Computed values

Compound  Space group  Case  Method  Remark  Result
titanium tantalum silicide (Ti5Ta5Si6)  Amm2, #38  neutral Ta-site vacancy (next to 5 Si, 4 Ta and 6 Ti), 32-atom cell, from the pure elements  r²SCAN  -  formation enthalpy 3.02 eV
Mg2Cd2HgSSe4  Pm  -  GGA-PBEsol  -  effective mass of electrons 0.08 m_e
Ge1 O8 Si1 Sn2  C2, #5  -  GGA-PBEsol  -  cell length a 7.016 Å; b-axis length 7.009 Å; c-axis length 7.676 Å
Br1 Cs1 F2 Sn1  Cm, #8  (0 1 0) facet, 10.7 Å film  LDA  -  ionization potential (IP) 5.89 eV
ZrCo3Si2  P6/mmm  neutral Co vacancy, 36-atom cell  SOGGA11  -  density of states within about 0.4 eV of the Fermi energy 0.719 states/eV per atom
magnesium vanadium gallium carbide (MgV4GaC2)  P-6m2, #187  (11-20) facet, 7.3 Å film  GGA-PBEsol  -  work function 3.67 eV
As4 Hg1 Mg1 Si2  I-4, #82  Ga on the Si site (site 2 of 2), 1 in 16  HSE06  -  substitution energy E_sub 0.48 eV
Al4 As1 In4 P7  P2, #3  Sn on the P site (site 3 of 5), 1 in 14  AM05  doubtful  cell spin magnetic moment 0.078 μB; maximum atom-resolved spin moment 0.027 μB